Q: What does r2SCAN+rVV10 give for an O vacancy with added N near the interface of amorphous Al2O3 on monolayer MoS2 (1.5 Å into the amorphous Al2O3 from interface 1) (remark: one site in one model; includes a wider rearrangement of the stack; a lower structure may be missing; its depth differs with its charge; not checked against measurements)?
A: The ΔEb (positive if bound) vs. a free N atom, EF = Ev of monolayer MoS2 is 1.69 eV.

Q: What does PBEsol on HSE06 geometries give for Ga on Mg's site next to N on O's site in MgO [Fm-3m] (charge +1, spin 1/2, about C2v symmetry, nucleus: Ga with 1 N at 1.99 Å and 5 O at 2.02 to 2.06 Å, part of the defect, 1.99 Å from the atom with the most spin)?
A: The ⁶⁹Ga quadrupolar coupling constant CQ is -23.3 MHz and the net unpaired spin inside the atomic Voronoi polyhedron is -0.005 electrons.

Q: What does RPBE give for N diffusion along the symmetrical [1-10] tilt boundary (Σ = 3, (112) boundary plane) in face-centred cubic Ir (remark: the same calculation in r2SCAN missed its lab check)?
A: The substitutional nitrogen energy relative to the most stable nitrogen state there is 0.57 eV and the ΔE(N_i) relative to the most stable N state there is 0.00 eV.

Task: estimate the r2SCAN ΔSCF result for Sn on Hf's site next to Ta on Hf's site in monoclinic HfO2 [P21/c] (charge -1, atom: Ta with 7 O at 1.90 to 2.19 Å, part of the defect) (remark: such values missed their lab check, which had only other elements; the frozen core may make Ta's shifts 10 to 20% too large; less sure, as charge may have moved towards the hole).
Answer: Ta 4f BE shift referenced to the tantalum-on-hafnium defect with charge +1 -1.47 eV and Ta 4f XPS shift due to final-state effects (referenced to tantalum substituting for hafnium in the +1 charge state) -0.63 eV

Task: estimate the LDA result for polar orthorhombic (Pca21) HfO2 with Y on 12.5% of the cation sites and compensating vacancies on 3.12% of the O sites ((001) film at 0% biaxial strain, one quasi-random Hf28Y4O62 cell, lowest unconstrained path found for polarization reversal in 32 formula units) (remark: not checked against measurements; its saddle is one of uniform reversal).
Answer: energy barrier for polarization reversal 32.8 meV per formula unit

Task: estimate the ωB97X-D3(BJ) result for the transition state of the gas-phase protolysis Pt(CH3)3Cp + HI → Pt(CH3)3I + CpH (singlet path).
Answer: imaginary frequency magnitude 394 cm^-1 and sum of Hirshfeld charges on the atoms of the first reactant 0.45 e

Task: estimate the HSE06 result for the H-vacancy pair (H_i–V_Ga) in 3C-gallium phosphide (charge -1, spin 1/2, about Cs symmetry, nucleus: P with 3 Ga at 2.32 to 2.34 Å, 3.67 Å from the atom with the most spin, mean of 2 alike) (remark: the isotropic part lacks core polarization).
Answer: eigenvalue of A(³¹P) closest to zero 87.7 MHz, intermediate-magnitude principal value of the ³¹P hyperfine tensor 89.0 MHz and ³¹P A-tensor principal component of greatest magnitude 138 MHz

Q: What does harmonic transition-state theory on optB88-vdW//rev-vdW-DF2 give for the reaction SiH3Cl* → SiH2Cl* + H* on Ni/Si-terminated NiSi(111) precovered with 1.9 (Cp) per nm² (1.54 nm² cell) (remark: the same calculation in rev-vdW-DF2 missed its lab check on clean surfaces' barriers; the surface itself rearranges)?
A: The base-10 logarithm of the per-site reverse rate constant in s⁻¹ at 300 °C and unit coverages is -1.8 and the log10 of the reactive sticking coefficient at 300 °C, neglecting site blocking by the layer is -2.0.

Task: estimate the ωB97X-D3(BJ) result for gaseous Ta(C2H5)2(CH3)3.
Answer: magnitude of the dipole moment 2.24 D

Q: What does DD-r2SCAN give for a C atom occupying a La lattice site (C_La) in hexagonal lanthanum oxide [P-3m1, no. 164] (net spin 3 μB at charge +4 and 2 μB at charge +3, in a metastable form at charge +3) (remark: it has rearranged away from the named sites; the same atoms are lower as another defect; the spin is unsure)?
A: The ΔQ in the one-dimensional configuration coordinate diagram (+4/+3) is 3.72 amu^½ Å and the largest single-atom relaxation between charge states +4 and +3 is 0.20 Å.

Task: estimate the r2SCAN result for interstitial H near the Al2O3/In0.5Ga0.5As(110) interface (0.1 Å into the amorphous Al2O3 from interface 2, the lower (110) face of In0.5Ga0.5As against Al2O3, bonded to 1 As at charge +1, bonded to 1 As at charge -1) (remark: one site in one model; not converged with the cell's size; the same calculation in HSE06 missed its lab check).
Answer: effective correlation energy U (negative for negative-U behavior), charge state 0 -1.74 eV

Task: estimate the r2SCAN result for a freestanding nanowire (growth direction [110], diameter 0.45 nm) of Nb (niobium) [Im-3m, no. 229] (4 atoms per repeat, 300 K, current along the wire) (remark: not checked against measurements; magnetic here, unlike the bulk, perhaps spuriously; another spin state competes).
Answer: ballistic conductance 1.97 G₀, conductance per unit cross-section in the ballistic limit 0.980 ×10¹⁵ S/m², ratio of ballistic conductance per cross-sectional area to that of the bulk 0.531 and CRTA conductivity divided by the bulk value at identical τ 0.499

Q: What does r2SCAN give for the Zn-Sn pair (Zn_In–Sn_In) in c-indium oxide (in its lowest form at each charge) (remark: not checked against measurements)?
A: The Ω_rel at q = 0 is -6.3 Å³, the (dE_f/dε_∥)_min over orientations, (001) biaxial strain, tension positive, q = 0 is 65 meV/%, the max. slope of formation energy vs. (001) biaxial tensile strain across orientational variants of the defect, charge 0 is 69 meV/%, the strain derivative of the defect formation energy for uniaxial stress along [110] (tensile strain positive), charge state 0, minimum over defect orientations is 7 meV/% and the strain sensitivity of the defect formation energy under [110] uniaxial tensile stress, signed maximum over orientations (q = 0) is 40 meV/%.

Q: What does RPBE//r2SCAN+rVV10 give for the reaction Si-H* + AlMeCl2 → Si-AlCl2* + CH4 (ligand exchange on a hydrogen-ended surface) on dimerized silicon (100)-(2×1) with one Si–H bond per dimer atom (1.18 nm² cell) (remark: not checked against measurements)?
A: The E(TS) − E(adsorbed reactants) is 1.35 eV, the saddle-point energy relative to the reactant asymptote is 1.47 eV, the reverse energy barrier from the product state before desorption is 1.59 eV and the overall energy barrier including desorption (largest rise from any state to a subsequent one) is 1.47 eV.

Q: What does r2SCAN+rVV10//rev-vdW-DF2 give for the reaction Zr(N(CH3)2)4(g) + 3 Al(CH3)3(g) → ZrAl3(s) + 4 CH3NCH2(g) + 5/2 C2H6(g) + 4 CH4(g) (remark: this method missed its lab check, putting depositions too far uphill)?
A: The electronic energy of reaction is 0.53 eV, the reaction Gibbs energy at 200 °C with all gaseous species at partial pressures of 1 bar is -2.77 eV, the reaction Gibbs energy at 300 °C with all gaseous species at partial pressures of 1 bar is -3.43 eV and the reaction Gibbs energy at 400 °C with all gaseous species at partial pressures of 1 bar is -4.07 eV.

Q: What does rev-vdW-DF2 give for the band of the Ga-O stretch of OH bonded to Ga (mixed with the antisymmetric Ga-N stretch of NH bonded to three Ga; 6 modes per cell) on GaN(10-10) with all Ga on-top sites singly occupied by OH and all N on-top sites by H (1.0 nm² cell)?
A: The intensity-weighted ⟨ν̃_harm⟩ is 616 cm^-1.